Calculated properties

HSE06 run on La2Y3LiS8 in P1 finished: V/N = 22 A^3/atom
r²SCAN run on RbK3O2 in P-4m2 finished: a = 4.579 Å, lattice parameter c = 6.474 Å, theoretical density = 2.871 g cm⁻³, mean nearest-neighbour distance = 2.795 Å
PET-MAD-S 1.6 (machine-learned potential) run on cubic MgZrF6 finished: V/N = 16 A^3/atom
WC run on Zn3PI3 in Pm finished: calculated direct gap E_g,dir = 2.088 eV